MgTaVO$_{6}$ [P4$_{2}$nm, #102] | r²SCAN | Bader volume averaged over Mg sites 4.6 Å³ | Bader volume averaged over Ta sites 9.0 Å³ | Bader volume averaged over V sites 6.2 Å³ | Bader volume averaged over O sites 12.7 Å³
SnFeSr4O8 [P4/mmm, No. 123] | r²SCAN+U | Bader volume averaged over Sr sites 16.7 Å³ | Bader volume averaged over Fe sites 6.9 Å³ | Bader volume averaged over Sn sites 8.9 Å³ | Bader volume averaged over O sites 14.3 Å³
SbICl6 [P-1] | r²SCAN+rVV10 | Bader volume averaged over Sb sites 12.6 Å³ | Bader volume averaged over I sites 40.2 Å³ | Bader volume averaged over Cl sites 30.5 Å³
SrNi$_{2}$Sn$_{2}$ [C2/m, #12] | r²SCAN | Bader volume averaged over Sr sites 19.4 Å³ | Bader volume averaged over Ni sites 17.3 Å³ | Bader volume averaged over Sn sites 26.8 Å³
CsPbAcSe$_{3}$ [P2$_{1}$/m, #11] | r²SCAN+rVV10 | Bader volume averaged over Cs sites 40.3 Å³ | Bader volume averaged over Pb sites 29.3 Å³ | Bader volume averaged over Ac sites 26.2 Å³ | Bader volume averaged over Se sites 42.9 Å³
Y$_{6}$Ni$_{2}$In [Immm, #71] | r²SCAN | Bader volume averaged over Y sites 21.9 Å³ | Bader volume averaged over Ni sites 27.9 Å³ | Bader volume averaged over In sites 44.6 Å³
NaCl-type HoN | r²SCAN | Bader volume averaged over Ho sites 13.5 Å³ | Bader volume averaged over N sites 15.1 Å³
Ba$_{2}$Zr$_{6}$BCl$_{17}$ [I4/m, #87] | r²SCAN+rVV10 | Bader volume averaged over Ba sites 27.2 Å³ | Bader volume averaged over Zr sites 13.2 Å³ | Bader volume averaged over B sites 16.3 Å³ | Bader volume averaged over Cl sites 29.0 Å³
Ca4MgNi3Si8O24 [C2] | r²SCAN+U | Bader volume averaged over Ca sites 11.6 Å³ | Bader volume averaged over Mg sites 4.5 Å³ | Bader volume averaged over Ni sites 8.7 Å³ | Bader volume averaged over Si sites 2.8 Å³ | Bader volume averaged over O sites 14.1 Å³
Ga8O5(BO4)(BO3)3 [Cm] | r²SCAN | Bader volume averaged over Ga sites 7.5 Å³ | Bader volume averaged over B sites 1.6 Å³ | Bader volume averaged over O sites 14.4 Å³
C11H19Cl2NO3RuS2 [P-1] | r²SCAN+rVV10 | Bader volume averaged over Cl sites 31.2 Å³
Cm$_{3}$Si$_{2}$S$_{8}$I [C2/c, #15] | r²SCAN | average QTAIM atomic volume of Cm 19.7 Å³ | Bader volume averaged over Si sites 5.2 Å³ | Bader volume averaged over S sites 26.9 Å³ | Bader volume averaged over I sites 43.7 Å³